[HSE06 (partly with r2SCAN force constants) + T-matrix and Boltzmann transport] 3C-SiC [F-43m], Cr on C's site, charge +2, 2 unpaired electrons, Cr relaxed off the site, like an interstitial beside a vacancy, no free-carrier scattering (remark: the same calculation in r2SCAN missed its lab check on dopants that give free carriers; the defect's scattering is probably a little low; leaves out scattering by the defect's spin or reorientation; may not be converged in the phonon mesh; rough, as it's largely extrapolated to long waves; from a small supercell, whose images affect the defect strongly; the force constants are rough): lattice thermal conductivity κL (300 K, 1e21 defects/cm³) = 54.9 W/(m K)
[ωB97M-V/SMD//B3LYP-D4] the aqueous cleavage of the Ti-N bond of Ti(OH)3-NHTi(OH)3 (a cluster model of the oxidised surface of a nitride of Ti) by acid hydrolysis with H3O⁺, 3 further explicit waters, etchant at 1 mol/L, hydrolysis (remark: this method missed its lab check; rough, as its top isn't a saddle; the metal has fewer neighbors than in many solids, so may react far more easily than its film; the metal may hold too few waters; ωB97M-V's barriers on metals are below measured ones; forms with a further bridge, which can be much lower, were left out): gas-phase electronic energy term in the Gibbs free energy barrier ΔG‡ at 25 °C = 33.9 kJ/mol, implicit-solvent correction to the activation free energy at 25 °C = 6.3 kJ/mol, ZPE contribution to ΔG‡ at 25 °C = -9.0 kJ/mol, thermal enthalpy part of the Gibbs energy barrier at 25 °C = 0.1 kJ/mol, contribution of the entropy of activation to ΔG‡ at 25 °C (−TΔS‡) = -1.1 kJ/mol